{"formula": "TiRe (B2) at Re richness 0.2", "xc": "DFT (PBE)", "Φ_avg [eV]": 3.38, "avg. surface stress [N/m]": 0.0501}